Simulation summary

| Crystal | Space group | Method | Remark | Net magnetic moment [μB/atom] |
|---|---|---|---|---|
| Ba2IrO3 | Immm | DFT-r2SCAN | - | 0.00 |
| Ba5Y3Zn3TaO15 | P63mc | DFT-r2SCAN | - | 0.00 |
| BaSr3Hf4Ge4O20 | P2 | DFT-r2SCAN | - | 0.00 |
| VMoH4 | P4/mmm | DFT-r2SCAN | - | 0.00 |
| PmNi3Ge2 | P6/mmm | DFT-r2SCAN | 4f moments left out | 0.19 |
| CaLaBC2 | I4mm | DFT-r2SCAN | - | 0.00 |
| BiSe | I4/mmm | rev-vdW-DF2 | - | 0.00 |
| Be2(NH3)B4N4F4 | P3 | r2SCAN+rVV10 | - | 0.00 |